DFT results

formula  space group  case  theory  remark  surface formation energy [J/m²]  experiment
Ga<sub>2</sub>AlNAs<sub>2</sub>(010) slab  Cm  5.6 Å film  vdW-DF  doubtful: it includes the strain energy of another functional's geometry  0.66  -
Ti<sub>3</sub>TaIn<sub>2</sub>(11-20) slab  P-3m1  9.3 Å film  MACE-MPA-0 (machine-learned potential)  -  1.41  -
CoNi<sub>4</sub>Cu(101) slab  P4/mmm  4.8 Å film  SevenNet-l3i5 (machine-learned potential)  -  2.07  -
Zn2NBr  Pna21  (100) surface, 15.5 Å film  GGA-PBEsol  -  0.66  -
La3GeS2  Immm  (100) surface, 8.5 Å film  r2SCAN+rVV10  -  1.31  -
AgAsO<sub>3</sub>(110) slab  C2/m  16.3 Å film  GGA-PBEsol  -  0.69  -
Sc<sub>3</sub>Mn<sub>2</sub>PdGe<sub>3</sub>(010) slab  Amm2  11.3 Å film  MACE-MPA-0 (machine-learned potential)  not the ground state  1.57  -
lithium hexafluorostannate (Li<sub>2</sub>SnF<sub>6</sub>)  P4<sub>2</sub>/mnm  (001) face, 13.8 Å film  PET-OMat-S+D3(BJ) (machine-learned potential)  -  0.40  -
marrite (AgPbAsS<sub>3</sub>)  -  (001) face, 7.3 Å film  r²SCAN  -  0.27  -
Pb<sub>4</sub>CdS<sub>5</sub>(110) slab  I4  6.5 Å film  HSE  -  0.16  -
VPtGa(110) slab  I4mm  9.8 Å film  optB86b-vdW  doubtful: it includes the strain energy of another functional's geometry  1.98  -
BaRh<sub>2</sub>B<sub>2</sub>(101) slab  I4/mmm  7.3 Å film  r²SCAN  -  1.44  -
PbCdSn<sub>2</sub>Te<sub>4</sub>(010) slab  C2/m  4.4 Å film  GGA-PBEsol  -  0.21  -
calcium carbonate (CaCO<sub>3</sub>)  P-1  (001) face, 18.7 Å film  r2SCAN+rVV10  -  0.54  CaCO3 (R-3c): surface energy 0.23 J/m² (single crystal, 298 K)
wolframite-type iron orthovanadate(001) slab  -  7.1 Å film  PET-OMat-S (machine-learned potential)  not the ground state  1.03  -
SrAu<sub>3</sub>Sn<sub>2</sub>(001) slab  C2/m  13.2 Å film  HSE  doubtful: it includes the strain energy of another functional's geometry  0.59  -
TaW<sub>2</sub>Mo<sub>2</sub>(0001) slab  R-3m  4.6 Å film  r2SCAN+SOC  -  3.13  -
HfTiMo<sub>2</sub>N<sub>4</sub>(010) slab  C2/m  4.3 Å film  LDA  doubtful: it includes the strain energy of another functional's geometry  2.99  -
Hf<sub>4</sub>CN(100) slab  I4<sub>1</sub>md  11.3 Å film  PET-OMat-S (machine-learned potential)  -  1.93  -
Zr<sub>2</sub>Rh<sub>2</sub>Ag(100) slab  P4/mbm  11.2 Å film  SevenNet-l3i5 (machine-learned potential)  -  1.57  -
Ni<sub>2</sub>Zr<sub>3</sub>Ge<sub>4</sub>(010) slab  C2/m  6.0 Å film  PET-OMat-S (machine-learned potential)  -  1.45  -
MnFe<sub>4</sub>Co(11-20) slab  P3m1  6.1 Å film  MEAM (force field)  -  2.19  -
MoSi2-type OsAl<sub>2</sub>(001) slab  -  12.4 Å film  r²SCAN  -  2.15  -
CoGe2  I4/mcm  (101) surface, 9.4 Å film  MS-PBEl  doubtful: it includes the strain energy of another functional's geometry  1.13  -
CaScSe<sub>2</sub>(110) slab  P4/mmm  14.0 Å film  optPBE-vdW  doubtful: it includes the strain energy of another functional's geometry  0.49  -
Mn<sub>3</sub>Fe<sub>2</sub>Co<sub>2</sub>(11-20) slab  R3m  4.8 Å film  GGA-PBEsol  doubtful  3.10  -
simple cubic polonium(311) slab  -  11.9 Å film  r2SCAN+SOC  doubtful: it includes the strain energy of another functional's geometry  0.25  -
V<sub>3</sub>Cr(110) slab  P4/mmm  8.2 Å film  PET-OMat-S (machine-learned potential)  -  2.60  -
LaY<sub>2</sub>In<sub>3</sub>(110) slab  P4/mmm  10.6 Å film  r²SCAN  -  0.90  -
CaPtGa<sub>2</sub>(010) slab  Cmcm  5.0 Å film  GGA-PBEsol  -  0.99  -
Hf<sub>4</sub>Sb<sub>2</sub>AsP(11-20) slab  P-3m1  3.8 Å film  HISS  doubtful: it includes the strain energy of another functional's geometry  1.08  -
Sc5Bi4Te  I4/m  (110) surface, 13.2 Å film  N12  doubtful: it includes the strain energy of another functional's geometry  0.72  -